Task: estimate the r²SCAN+D3(BJ) result for N on the S site (N_{S}) (site 6 of 10) in ZrTi2Sn2S10 (P3m1) (1 of 30 replaced).
Answer: cell spin magnetic moment 1 μ_B and maximum spin magnetic moment on a single atom 0.730 μ_B

Q: What does PET-MAD-S 1.6 (machine-learned potential) give for Mo substituting for Ti in TiNi2ZnAl4 (I4/mmm) (1 in 4)?
A: The substitution energy E_sub is 0.48 eV.

Q: What does DFT-LDA give for ZnCd4Se2S3 (C2)?
A: The mh* (harmonic average over directions) is 0.222 m_e.

Q: What does DFT (PBEsol) give for Hf3TiNbN5 (R3m) (remark: doubtful)?
A: The density of states within about 0.4 eV of the Fermi energy is 0.367 states/eV per atom.